DFT results

crystal	space group	case	functional	result
MnFePt6	No. 123	+1.6% isotropic strain within the (100) plane	SCAN	density of states within about 0.2 eV of the Fermi energy 0.602 states/eV per atom; near-EF spin polarization 9.93 %; largest local magnetic moment (spin contribution) 4.076 μB
MnMoGe2	No. 4	under biaxial strain of +2% in the (001) plane, other dimensions fixed	DFT (PBE)	density of states within about 0.2 eV of the Fermi energy 0.562 states/eV per atom; near-EF spin polarization 2.06 %; largest local magnetic moment (spin contribution) 2.809 μB; energy relative to the unstrained structure 11.41 meV atom⁻¹; average in-plane stress (tensile positive) 6.092 GPa